Calculated properties

Pt$_{3}$V$_{2}$S$_{3}$Se$_{7}$ (space group P3m1) by r²SCAN+D3(BJ) => total magnetic moment per atom 0.17 μB/atom
Cd4SSeTe2 (space group I-42m) by rVV10 => formation enthalpy -0.49 eV/atom
IrS$_{2}$ (space group Pa-3) by DFT-LDA => Poisson's ratio from the Hill-averaged bulk and shear moduli 0.283, speed of sound (longitudinal, polycrystalline) 5.933 km/s, transverse elastic wave velocity in the polycrystal 3.262 km/s, θ$_{D}$ from the mean sound velocity 438.5 K
Np (space group P4/nmm) by SevenNet-l3i5 (machine-learned potential) (remark: without LO-TO splitting) => highest-frequency Γ mode without LO–TO splitting 134 cm⁻¹